Pt by PW91 (remark: doubtful) → density of states within about 0.4 eV of the Fermi level 1.563 states/eV per atom
orthorhombic TiHfS4 in Cmmm by PBE (remark: doubtful: it includes the strain energy of another functional's geometry) → formation energy -1.3 eV per atom
TaS2, sheet, two layers, turned 180°, S over a hollow by PBE+D3(BJ) → lattice constant a 3.306 Å, mean distance to the nearest neighbour 2.468 Å, height between the outermost atoms 9.019 Å, spacing of the two layers' centres 5.880 Å
Zn4S2SeTe in Pm by PBE → lattice constant a 6.606 Å, lattice constant b 4.031 Å, lattice constant c 6.974 Å, density 4.759 g/cm³, mean distance to the nearest neighbour 2.417 Å, β of the conventional cell 90.05 °
hexagonal HfZrC2 in P-6m2 by PBE → formation energy -0.8 eV per atom
SbNbC2, two-dimensional (2D) nanosheet by PBE+D3(BJ) → lattice constant a 3.393 Å, mean distance to the nearest neighbour 2.095 Å, height between the outermost atoms 3.664 Å
PtO2, two-dimensional (2D) nanosheet, two monolayers in the same orientation, oxygen above oxygen by PBE → electron affinity 5.4 eV
Zr2TaTiSi4 in Pm, 1 + 1 superlattice by PBEsol → volume 16 Å³ per atom
CsSnBrI2 perovskite in P4/mmm by PBEsol → formation energy -1.2 eV per atom
monoclinic SnGeSi2O8 in Pm, m/n superlattice, m = 2, n = 2 by PBEsol → hole mass (harmonic mean over directions) 1.416 m_e
orthorhombic MoWGe2Si2 in Aem2, m/n superlattice, m = 2, n = 2 by LDA → formation energy -0.3 eV per atom
orthorhombic Ta3Nb3C2N4 in Pmm2, m/n superlattice, m = 2, n = 2 by PET-OMat-S (machine-learned potential) → formation energy -0.9 eV per atom
tetragonal CoNiSi2Ge2 in P4/mmm, m/n superlattice, m = 2, n = 2 by r2SCAN → density of states within about 0.4 eV of the Fermi level 0.262 states/eV per atom
trigonal LiTi2O3 in P-3m1 by PBE → volume 10 Å³ per atom
orthorhombic Hf2WMoSi4 in Pmm2 by PET-MAD-S 1.6 (machine-learned potential) → shear modulus (Hill average) 75.83 GPa, Young's modulus (Hill average) 197.0 GPa, highest zone-centre vibration of the computed cell 404.7 cm⁻¹, Poisson's ratio (Hill average) 0.299, longitudinal speed of sound in a polycrystal 5.259 km/s, transverse speed of sound in a polycrystal 2.818 km/s
monoclinic InGaAl2O6 in Pm, m/n superlattice, m = 2, n = 2 by PBEsol → mean distance from Ga to its 4 nearest neighbours 1.915 Å, mean distance from In to its 4 nearest neighbours 2.049 Å
tetragonal Al2LaSbO6 in P4/mmm, m/n superlattice, m = 1, n = 1 by MACE-MPA-0 (machine-learned potential) → shear modulus (Hill average) 107.6 GPa, Young's modulus (Hill average) 269.5 GPa, Poisson's ratio (Hill average) 0.252, longitudinal speed of sound in a polycrystal 7.215 km/s, transverse speed of sound in a polycrystal 4.155 km/s, elastic Debye temperature 618.8 K
GaS, sheet by PET-MAD-S 1.6+D3(BJ) (machine-learned potential) → formation energy -0.8 eV per atom
orthorhombic Ti2TaNbCu2Ru2 in Pmmm, m/n superlattice, m = 1, n = 1 by LDA → density of states within about 0.4 eV of the Fermi level 0.777 states/eV per atom
MoTe2, two-dimensional (2D) nanosheet by LDA → ionization energy 5.1 eV
tetragonal MnNi3Al2Zn2 in P4/mmm, m/n superlattice, m = 4, n = 4 by WC → magnetic moment 0.3 μB per atom
orthorhombic Sc2InN3 in Immm by PBE → volume 12 Å³ per atom
AlInGa2N2As2 in Pm, 1 + 1 superlattice by r2SCAN → density of states within about 0.4 eV of the Fermi level 0.096 states/eV per atom
rhombohedral LiBiSn2O6 in R3 by r2SCAN → volume 13 Å³ per atom
monoclinic HfTiGe2Si2 in P2, m/n superlattice, m = 2, n = 2 by revPBE → density of states within about 0.4 eV of the Fermi level 0.352 states/eV per atom
Sc2TaNbRu4 in P4/mmm, 1 + 1 superlattice by SevenNet-l3i5 (machine-learned potential) → bulk modulus 196 GPa
ZrS2, two-dimensional (2D) nanosheet by LDA → ionization energy 6.5 eV
Al2AsP in R3m, 1 + 1 superlattice by PBEsol → formation energy -0.5 eV per atom
orthorhombic ZrTiSi2 in Pmn21 by PBE → volume 16 Å³ per atom
ZrTi2VSi4 in Pmmm by PET-OMAD-S (machine-learned potential) → volume 15 Å³ per atom
TiS2, two-dimensional (2D) nanosheet, two monolayers in the same orientation, sulfur above sulfur by PBE+D3(BJ) → density of states within about 0.2 eV of the Fermi level 0.142 states/eV per atom, binding energy of the two layers 0.339 J/m²
CdMg3S4 in Cm by WC → volume 24 Å³ per atom